Calculated properties

Si0.5Ge0.5(100)-(2×1), with one Cl on each dimer atom, etch step (*Ge)2SiCl2 + Cl2(g) → (*Ge)SiCl3 + *GeCl (Cl2 breaking the Si-Ge back bond; once the site has reacted with 1 Cl2), at the Si that starts bonded to Cl at 2.03, Cl at 2.09, Ge at 2.37 and Ge at 2.43 Å, whose 2.43 Å bond breaks, 1.22 nm² cell / r²SCAN+rVV10 (remark: includes the strain of a crowded layer; one random arrangement of the alloy) / Si-Cl distance at the transition state (a bond that the reaction forms): 4.39 Å / Ge-Cl distance at the transition state (a bond that the reaction forms): 2.93 Å / TS bond distance of the Cl–Cl bond cleaved in the reaction: 2.07 Å / scissile Si–Ge bond length in the transition structure: 2.59 Å